DFT results

TiTaSn in I4/mmm; r²SCAN; elastic constant (C11) 152 GPa; elastic constant (C12) 151 GPa; elastic constant (C13) 83.7 GPa; elastic constant (C33) 261 GPa; elastic constant (C44) 24.6 GPa; elastic constant (C66) 125 GPa
Y<sub>3</sub>PTe<sub>2</sub> in C2/m; r²SCAN+rVV10; elastic constant (C46) 22.1 GPa
ZrTaS4 in P2/m; r²SCAN+rVV10; elastic constant (C46) -4.9 GPa
FeCl<sub>2</sub> (iron dichloride) in C2/m; r²SCAN+U+rVV10; elastic constant (C46) -4.7 GPa
Zn<sub>2</sub>B<sub>2</sub>O<sub>5</sub> in P-1; r²SCAN; elastic constant (C44) 75.7 GPa; elastic constant (C55) 33.2 GPa; elastic constant (C66) 46.8 GPa; elastic constant (C14) -9.0 GPa; elastic constant (C15) 15.1 GPa; elastic constant (C16) -14.3 GPa
Mg<sub>5</sub>Ga<sub>5</sub>Al<sub>2</sub> in C2/m; r²SCAN; elastic constant (C11) 72.9 GPa; elastic constant (C12) 50.4 GPa; elastic constant (C13) 38.7 GPa; elastic constant (C22) 87.0 GPa; elastic constant (C23) 49.9 GPa; elastic constant (C33) 77.7 GPa
C14H10N2O4PtS4 in P-1; r²SCAN+rVV10; elastic constant (C45) -16.4 GPa; elastic constant (C46) -3.9 GPa; elastic constant (C56) 12.0 GPa
Y8SnSb3Te4 in R-3m; r²SCAN+rVV10; elastic constant (C11) 115 GPa; elastic constant (C12) 33.1 GPa; elastic constant (C13) 47.0 GPa; elastic constant (C33) 96.5 GPa; elastic constant (C44) 55.4 GPa; elastic constant (C14) -21.0 GPa
Sc3Zr2Cu3 in Immm; r²SCAN; elastic constant (C11) 145 GPa; elastic constant (C12) 63.2 GPa; elastic constant (C13) 74.7 GPa; elastic constant (C22) 146 GPa; elastic constant (C23) 60.9 GPa; elastic constant (C33) 148 GPa
AgNiPdO<sub>4</sub> in Imma; r²SCAN+U; elastic constant (C11) 162 GPa; elastic constant (C12) 111 GPa; elastic constant (C13) 125 GPa; elastic constant (C22) 250 GPa; elastic constant (C23) 158 GPa; elastic constant (C33) 188 GPa
La<sub>2</sub>Sc<sub>3</sub>In<sub>4</sub> in P2<sub>1</sub>/c; r²SCAN; elastic constant (C11) 89.3 GPa; elastic constant (C12) 57.7 GPa; elastic constant (C13) 34.3 GPa; elastic constant (C22) 81.8 GPa; elastic constant (C23) 36.9 GPa; elastic constant (C33) 113 GPa
MgCdSe<sub>2</sub> in Pc; r²SCAN+rVV10; elastic constant (C11) 71.9 GPa; elastic constant (C12) 26.0 GPa; elastic constant (C13) 33.6 GPa; elastic constant (C22) 61.4 GPa; elastic constant (C23) 41.3 GPa; elastic constant (C33) 94.7 GPa